Relaxed structures from a DFT study of interstitial Ag at the Zn core of the 30° Shockley partial in ZnS (F-43m)

They can include metastable forms and reference structures, such as a clean host or a free molecule. Learned potentials proposed many of the starting structures, and made any amorphous part.

The defect in the dipole's cell (AgS288Zn288, net moment 1 μB), relaxed in r2SCAN:
577
Lattice="20.4859 -18.6917 0.9476 19.2474 18.6917 -1.1336 0 0 15.2456" pbc="T T T"
Zn 25.904 9.785 -0.557
Zn 23.714 6.689 -0.464
S 10.459 8.91 -0.528
S 23.707 8.998 -0.464
S 25.898 12.091 -0.503
S 14.912 5.802 -0.387
S 21.545 5.86 -0.378
Zn 17.106 6.585 -0.359
S 17.102 8.926 -0.391
Zn 12.671 9.673 -0.441
Zn 19.3 9.721 -0.397
S 12.695 12.032 -0.433
S 19.316 12.054 -0.376
Zn 14.913 12.8 -0.378
Zn 21.519 12.858 -0.41
S 21.552 15.186 -0.342
Zn 17.18 15.943 -0.301
S 17.451 -0.396 -0.054
Zn 19.606 0.398 -0.067
Zn 12.995 0.327 -0.012
S 22.008 -3.496 0.108
Zn 17.562 -2.724 0.105
Zn 24.196 -2.737 0.123
S 15.397 -3.514 0.175
S 26.53 -6.599 0.256
Zn 28.75 -5.852 0.345
S 28.766 -3.471 0.275
S 13.268 -6.649 0.354
Zn 11.038 -2.727 0.389
Zn 8.86 -5.828 0.544
S 8.842 -3.534 0.635
S 35.444 -3.545 0.636
Zn 31.007 -2.773 0.56
Zn 4.517 -2.697 0.738
S 4.581 -0.365 0.848
S 31.197 -0.403 0.791
S 37.769 -0.407 0.754
Zn 35.601 0.386 0.798
Zn 2.42 0.418 0.912
Zn 9.137 0.309 0.962
S 35.739 2.716 0.97
Zn 4.832 3.52 1.095
Zn 31.462 3.602 1.091
S 9.326 2.676 1.226
S 31.444 5.9 1.162
Zn 29.272 0.633 1.272
S 29.238 2.882 1.308
Zn 7.121 6.59 1.264
Zn 27.023 6.731 1.307
S 27.013 9.027 1.342
S 11.564 5.756 1.43
S 24.839 5.937 1.436
Zn 24.815 12.882 1.418
Zn 11.574 3.368 1.473
Zn 24.854 3.643 1.459
Zn 13.766 6.544 1.506
Zn 20.428 6.627 1.533
S 13.779 8.903 1.47
S 20.413 8.954 1.507
Zn 15.984 9.686 1.511
Zn 22.607 9.758 1.46
S 16.01 12.031 1.527
S 22.611 12.079 1.489
Zn 18.218 12.825 1.534
S 27.323 -0.442 1.592
S 16.121 2.711 1.618
S 22.728 2.768 1.615
Zn 18.297 3.498 1.639
S 18.243 5.831 1.554
S 18.261 15.162 1.598
Zn 20.474 15.971 1.574
Zn 22.895 0.466 1.75
Zn 16.315 0.38 1.834
S 14.174 -0.409 1.898
S 20.763 -0.382 1.858
S 23.08 -15.936 2.024
S 18.703 -3.494 2.019
Zn 20.881 -2.719 2.002
Zn 18.7 -15.17 2.052
S 18.759 -12.837 2.123
S 25.372 -12.823 2.124
Zn 20.966 -12.05 2.102
S 20.986 -9.711 2.125
Zn 23.192 -8.945 2.136
S 23.187 -6.596 2.105
Zn 25.393 -5.857 2.146
Zn 18.75 -5.826 2.099
S 25.361 -3.494 2.052
Zn 27.572 -2.786 2.135
Zn 14.265 -2.725 2.076
Zn 14.408 -12.037 2.2
S 14.395 -9.727 2.242
S 27.624 -9.735 2.211
Zn 16.587 -8.931 2.165
S 16.565 -6.61 2.151
Zn 29.841 -8.988 2.31
S 29.854 -6.612 2.275
Zn 12.165 -5.86 2.267
S 12.131 -3.574 2.259
Zn 9.977 -8.916 2.378
S 9.959 -6.617 2.434
Zn 32.08 -5.878 2.413
S 32.11 -3.518 2.474
Zn 34.352 -2.766 2.542
S 5.581 -3.495 2.63
Zn 7.797 -2.688 2.563
S 7.835 -0.382 2.749
S 34.479 -0.421 2.688
Zn 32.34 0.415 2.748
Zn 38.873 0.399 2.669
S 1.312 -0.382 2.809
Zn 5.705 0.412 2.759
Zn 34.683 3.525 2.885
S 32.475 2.737 2.976
S 5.928 2.752 3.002
Zn 8.2 3.435 3.116
Zn 30.367 6.706 3.085
Zn 28.147 3.74 3.228
S 8.22 5.808 3.176
S 28.145 6.009 3.207
Zn 10.447 6.537 3.317
S 10.459 8.91 3.275
Zn 25.906 9.783 3.268
S 25.899 12.089 3.314
Zn 26.514 0.741 3.361
S 12.767 2.668 3.421
S 25.979 2.931 3.37
S 14.911 5.806 3.423
S 21.555 5.856 3.441
Zn 23.735 6.662 3.378
S 17.101 8.928 3.42
S 23.714 8.978 3.36
Zn 12.67 9.677 3.367
Zn 19.3 9.721 3.415
S 12.692 12.036 3.371
S 19.315 12.055 3.435
Zn 14.91 12.804 3.431
Zn 21.518 12.858 3.402
Zn 14.95 3.457 3.501
Zn 21.605 3.537 3.526
Zn 17.105 6.588 3.452
S 21.551 15.186 3.469
Zn 17.175 15.943 3.509
S 19.444 2.727 3.557
S 10.934 -0.535 3.7
S 24.138 -0.336 3.72
Zn 19.616 0.403 3.741
S 17.46 -0.392 3.753
Zn 12.994 0.33 3.799
Zn 21.992 -15.162 3.933
S 22.027 -3.483 3.928
Zn 17.567 -2.719 3.916
Zn 24.203 -2.734 3.907
S 19.774 -15.956 3.952
S 22.059 -12.821 4.005
Zn 24.277 -12.053 4.029
Zn 17.677 -12.047 4.036
S 24.305 -9.7 4.047
Zn 19.883 -8.934 4.031
S 19.875 -6.597 4.008
Zn 22.07 -5.833 4.006
S 15.402 -3.509 3.985
S 15.475 -12.845 4.096
S 17.686 -9.719 4.066
Zn 26.524 -8.958 4.108
S 26.535 -6.585 4.066
Zn 15.448 -5.825 4.059
S 28.745 -3.418 4.106
Zn 13.298 -8.941 4.158
S 13.274 -6.64 4.165
Zn 28.75 -5.822 4.162
Zn 11.038 -2.726 4.202
S 11.089 -9.687 4.271
Zn 8.86 -5.828 4.359
S 8.842 -3.533 4.448
S 35.439 -3.543 4.444
Zn 31 -2.693 4.358
Zn 4.517 -2.698 4.549
S 31.053 -0.337 4.546
S 37.762 -0.407 4.564
Zn 35.591 0.384 4.608
S 4.579 -0.366 4.659
Zn 2.418 0.417 4.723
Zn 28.888 0.619 4.723
Zn 9.136 0.309 4.774
S 35.736 2.714 4.781
Zn 4.831 3.517 4.906
Zn 31.428 3.58 4.895
S 9.325 2.676 5.036
S 31.437 5.886 4.972
S 29.209 2.879 5.085
Zn 7.12 6.586 5.075
Zn 27.024 6.709 5.147
S 11.562 5.756 5.238
S 27.011 9.009 5.166
Zn 24.813 12.88 5.233
Zn 11.572 3.368 5.283
S 24.854 5.868 5.278
Zn 13.764 6.545 5.316
Zn 20.427 6.624 5.347
S 13.777 8.904 5.278
S 20.412 8.952 5.319
Zn 15.982 9.687 5.321
Zn 22.605 9.755 5.272
S 16.007 12.033 5.336
S 22.61 12.077 5.3
Zn 18.215 12.826 5.344
Ag 25.955 -0.739 5.362
S 16.12 2.711 5.426
S 22.736 2.739 5.438
Zn 18.297 3.497 5.448
Zn 24.888 3.55 5.361
S 18.241 5.83 5.364
S 18.259 15.163 5.407
Zn 20.472 15.97 5.383
Zn 16.316 0.379 5.64
Zn 22.904 0.431 5.608
S 14.174 -0.41 5.706
S 20.76 -0.391 5.655
S 23.079 -15.937 5.835
S 18.702 -3.498 5.829
Zn 20.878 -2.722 5.824
Zn 18.695 -15.169 5.864
S 18.759 -12.836 5.935
S 25.371 -12.825 5.935
Zn 20.966 -12.046 5.913
S 20.991 -9.705 5.937
Zn 23.198 -8.934 5.95
S 23.207 -6.577 5.921
Zn 18.748 -5.829 5.911
S 25.442 -3.442 5.899
Zn 14.264 -2.727 5.886
Zn 14.398 -12.045 6.012
S 27.623 -9.74 6.021
Zn 16.583 -8.936 5.977
S 16.563 -6.614 5.962
Zn 25.422 -5.861 5.969
S 14.392 -9.734 6.054
Zn 29.843 -8.998 6.114
S 29.852 -6.625 6.079
Zn 12.162 -5.864 6.079
S 12.13 -3.578 6.071
Zn 27.776 -2.863 6.135
Zn 9.974 -8.925 6.194
S 9.957 -6.625 6.248
Zn 32.074 -5.872 6.214
S 32.1 -3.51 6.261
Zn 34.342 -2.757 6.346
S 5.58 -3.497 6.442
Zn 7.796 -2.689 6.375
S 34.432 -0.412 6.48
Zn 32.253 0.395 6.484
Zn 38.869 0.397 6.477
S 28.094 -0.484 6.574
S 1.309 -0.383 6.619
S 7.833 -0.383 6.56
Zn 5.703 0.41 6.57
Zn 34.66 3.51 6.691
S 5.927 2.75 6.813
S 32.451 2.713 6.778
Zn 8.2 3.432 6.927
Zn 30.341 6.668 6.894
Zn 28.133 3.622 7.027
S 8.219 5.804 6.988
S 28.131 5.915 7.032
Zn 10.447 6.532 7.128
S 10.457 8.904 7.086
Zn 25.902 9.777 7.084
S 25.896 12.083 7.127
S 12.765 2.666 7.23
S 14.908 5.804 7.232
Zn 23.731 6.655 7.182
S 17.098 8.927 7.229
S 23.711 8.97 7.17
Zn 12.666 9.676 7.175
Zn 19.296 9.721 7.225
S 12.689 12.036 7.175
S 19.312 12.054 7.245
Zn 14.907 12.806 7.239
Zn 21.516 12.858 7.212
S 26.007 2.715 7.267
Zn 14.949 3.455 7.31
Zn 21.604 3.522 7.34
S 21.552 5.845 7.252
Zn 17.103 6.587 7.262
S 21.549 15.186 7.279
Zn 17.172 15.945 7.316
S 19.439 2.721 7.365
S 10.933 -0.539 7.51
Zn 19.612 0.397 7.542
S 17.454 -0.397 7.559
S 24.055 -0.397 7.577
Zn 12.992 0.327 7.607
Zn 21.988 -15.165 7.743
S 22.022 -3.497 7.736
Zn 17.561 -2.724 7.726
S 19.771 -15.959 7.762
S 22.055 -12.825 7.815
Zn 17.667 -12.056 7.847
Zn 24.273 -12.062 7.839
Zn 19.877 -8.942 7.844
S 19.868 -6.607 7.818
Zn 22.062 -5.84 7.823
S 15.396 -3.516 7.795
Zn 24.214 -2.758 7.796
Zn 26.199 0.462 7.847
S 15.466 -12.858 7.906
S 17.68 -9.727 7.877
S 24.297 -9.712 7.859
Zn 26.516 -8.978 7.921
S 26.53 -6.613 7.892
Zn 15.44 -5.833 7.869
Zn 13.284 -8.958 7.968
S 13.267 -6.655 7.976
Zn 28.77 -5.941 8.02
Zn 11.036 -2.729 8.013
S 11.077 -9.719 8.083
S 28.827 -3.591 8.053
Zn 8.857 -5.832 8.171
S 35.435 -3.539 8.248
Zn 31.046 -2.789 8.211
S 8.84 -3.537 8.26
Zn 4.515 -2.699 8.361
S 31.233 -0.435 8.445
S 37.749 -0.405 8.368
Zn 35.57 0.378 8.398
S 4.578 -0.367 8.47
Zn 2.417 0.416 8.532
Zn 9.135 0.307 8.585
Zn 29.172 0.482 8.614
S 35.726 2.709 8.586
Zn 4.829 3.514 8.718
Zn 31.421 3.555 8.699
S 9.325 2.673 8.848
S 31.427 5.861 8.783
S 29.226 2.765 8.893
Zn 7.118 6.577 8.888
Zn 27.025 6.686 8.95
S 27.01 8.989 8.975
Zn 24.811 12.879 9.043
Zn 11.572 3.365 9.095
S 11.561 5.752 9.051
S 24.847 5.867 9.081
Zn 13.762 6.542 9.127
S 13.775 8.902 9.088
S 20.408 8.95 9.128
Zn 15.979 9.687 9.131
Zn 22.601 9.754 9.078
S 16.005 12.033 9.144
S 22.607 12.076 9.109
S 16.116 2.708 9.236
Zn 24.881 3.558 9.151
S 18.237 5.828 9.173
Zn 20.423 6.622 9.153
Zn 18.213 12.827 9.153
S 18.257 15.164 9.215
Zn 20.471 15.971 9.193
S 22.73 2.727 9.25
Zn 18.293 3.493 9.257
Zn 16.31 0.375 9.447
S 14.169 -0.414 9.516
S 20.731 -0.399 9.463
Zn 22.878 0.414 9.471
S 23.077 -15.939 9.645
S 18.692 -3.507 9.638
Zn 20.87 -2.732 9.629
Zn 18.688 -15.176 9.671
S 18.752 -12.843 9.745
S 25.368 -12.83 9.746
Zn 20.96 -12.056 9.724
S 20.981 -9.717 9.748
S 23.185 -6.605 9.733
Zn 18.741 -5.837 9.721
S 25.363 -3.507 9.707
Zn 14.26 -2.731 9.696
S 27.352 -0.408 9.72
Zn 14.388 -12.059 9.821
S 27.622 -9.752 9.835
Zn 23.187 -8.952 9.762
Zn 16.575 -8.944 9.787
S 16.555 -6.622 9.772
Zn 25.393 -5.863 9.785
Zn 27.572 -2.764 9.83
S 14.383 -9.746 9.864
Zn 29.849 -9.037 9.945
S 29.878 -6.677 9.932
Zn 12.158 -5.87 9.889
S 12.126 -3.584 9.881
Zn 9.97 -8.935 10.001
Zn 32.092 -5.908 10.042
S 9.954 -6.634 10.058
S 32.141 -3.551 10.117
Zn 34.368 -2.771 10.172
Zn 7.795 -2.691 10.186
S 5.578 -3.498 10.253
S 34.491 -0.426 10.318
Zn 32.349 0.415 10.349
Zn 38.865 0.397 10.281
S 1.307 -0.382 10.428
S 7.834 -0.385 10.372
Zn 5.704 0.409 10.381
Zn 34.677 3.516 10.503
S 5.927 2.748 10.624
S 32.466 2.728 10.598
Zn 8.2 3.429 10.74
Zn 30.34 6.664 10.699
Zn 28.127 3.589 10.804
S 8.219 5.8 10.801
S 28.138 5.889 10.833
Zn 10.449 6.519 10.947
S 10.466 8.887 10.913
Zn 25.902 9.772 10.888
S 25.896 12.08 10.936
S 12.764 2.664 11.043
S 14.907 5.802 11.044
Zn 23.723 6.658 10.983
S 17.096 8.926 11.039
S 23.708 8.974 10.976
Zn 12.674 9.662 10.995
Zn 19.294 9.722 11.033
S 12.704 12.019 11.004
Zn 21.513 12.861 11.02
S 25.986 2.756 11.073
Zn 14.949 3.453 11.121
Zn 21.598 3.524 11.144
S 21.546 5.847 11.059
Zn 17.101 6.585 11.072
S 19.311 12.056 11.055
Zn 14.917 12.797 11.057
S 21.548 15.188 11.089
Zn 17.185 15.942 11.134
S 19.433 2.719 11.175
S 10.934 -0.541 11.322
S 17.439 -0.402 11.37
S 23.996 -0.401 11.386
Zn 12.994 0.325 11.421
Zn 19.593 0.393 11.35
S 22.005 -3.502 11.547
Zn 17.556 -2.729 11.535
Zn 26.111 0.468 11.45
S 19.768 -15.959 11.57
Zn 21.987 -15.167 11.554
S 22.055 -12.827 11.626
S 19.86 -6.611 11.629
Zn 22.055 -5.843 11.63
S 15.391 -3.52 11.606
Zn 24.195 -2.741 11.579
S 15.467 -12.854 11.717
Zn 17.669 -12.056 11.657
Zn 24.274 -12.062 11.651
S 17.677 -9.728 11.688
S 24.3 -9.712 11.67
Zn 26.52 -8.97 11.732
Zn 19.874 -8.945 11.654
S 26.531 -6.607 11.698
Zn 15.437 -5.837 11.68
S 28.77 -3.483 11.742
Zn 13.282 -8.961 11.778
S 13.264 -6.658 11.787
Zn 28.75 -5.862 11.794
Zn 11.036 -2.732 11.824
S 11.075 -9.724 11.892
Zn 8.857 -5.835 11.98
Zn 31.008 -2.787 12.003
S 8.84 -3.539 12.07
S 35.453 -3.549 12.073
Zn 4.514 -2.697 12.171
S 31.192 -0.415 12.239
S 37.775 -0.409 12.188
Zn 35.608 0.384 12.228
S 4.577 -0.366 12.281
Zn 2.416 0.416 12.342
Zn 9.138 0.306 12.397
S 35.736 2.714 12.401
Zn 4.83 3.515 12.529
Zn 31.46 3.595 12.518
S 31.438 5.891 12.596
Zn 29.255 0.616 12.678
S 9.326 2.673 12.661
S 29.242 2.861 12.729
Zn 7.12 6.583 12.698
Zn 27.027 6.685 12.745
S 27.013 8.99 12.778
Zn 24.811 12.883 12.85
Zn 11.574 3.363 12.909
Zn 24.863 3.586 12.947
S 11.564 5.75 12.869
S 24.842 5.89 12.887
Zn 13.766 6.539 12.942
S 13.78 8.898 12.908
S 20.407 8.954 12.936
Zn 15.984 9.683 12.947
Zn 22.598 9.764 12.882
S 22.606 12.084 12.917
S 16.117 2.707 13.049
S 18.236 5.828 12.984
Zn 20.42 6.627 12.96
S 16.012 12.029 12.963
Zn 18.219 12.824 12.969
S 18.264 15.161 13.034
Zn 20.476 15.97 13.008
S 22.72 2.736 13.058
Zn 18.292 3.493 13.068
Zn 22.847 0.414 13.243
S 14.172 -0.413 13.331
S 20.704 -0.398 13.278
S 27.346 -0.397 13.284
Zn 16.314 0.375 13.266
Zn 20.862 -2.729 13.435
S 23.077 -15.938 13.456
Zn 18.697 -15.172 13.484
Zn 20.964 -12.053 13.535
S 23.188 -6.599 13.541
Zn 18.739 -5.835 13.532
S 18.685 -3.507 13.45
S 25.363 -3.49 13.5
Zn 14.262 -2.731 13.509
S 18.756 -12.84 13.556
S 25.371 -12.828 13.558
Zn 14.402 -12.044 13.633
S 20.984 -9.714 13.559
S 27.624 -9.745 13.645
Zn 16.579 -8.939 13.598
Zn 23.19 -8.947 13.571
S 16.554 -6.618 13.584
Zn 25.394 -5.85 13.585
Zn 27.577 -2.763 13.588
S 14.387 -9.735 13.676
Zn 29.844 -9.006 13.745
S 29.863 -6.637 13.711
Zn 12.16 -5.868 13.7
S 12.127 -3.582 13.693
Zn 9.971 -8.932 13.81
Zn 32.085 -5.895 13.848
S 9.956 -6.631 13.868
S 32.124 -3.534 13.909
Zn 34.361 -2.771 13.978
Zn 7.796 -2.689 13.996
S 5.579 -3.494 14.063
S 34.49 -0.424 14.123
Zn 38.877 0.399 14.103
S 1.315 -0.383 14.244
S 7.834 -0.383 14.183
Zn 5.704 0.411 14.192
Zn 32.358 0.425 14.156
Zn 34.688 3.523 14.318
S 32.473 2.736 14.412
S 5.928 2.751 14.436
Zn 30.349 6.683 14.517
Zn 8.2 3.434 14.551
Zn 28.123 3.643 14.648
S 8.22 5.807 14.613
S 28.138 5.931 14.648
S 25.988 2.783 14.849
Zn 10.447 6.536 14.755
S 12.768 2.665 14.857
Zn 14.952 3.454 14.935
Zn 21.589 3.539 14.942
Zn 26.103 0.486 15.034
S 19.433 2.723 14.99
S 10.935 -0.537 15.133
S 24 -0.395 15.15
S 19.774 -15.957 15.385
Zn 21.992 -15.164 15.366
S 22.058 -12.824 15.438
S 19.864 -6.606 15.44
Zn 22.057 -5.839 15.436
S 15.474 -12.848 15.529
Zn 17.676 -12.051 15.469
Zn 24.276 -12.058 15.462
S 17.681 -9.723 15.499
S 24.302 -9.707 15.48
Zn 26.52 -8.963 15.54
Zn 19.879 -8.94 15.465
Zn 15.442 -5.83 15.493
Zn 13.288 -8.951 15.591
S 11.08 -9.707 15.705
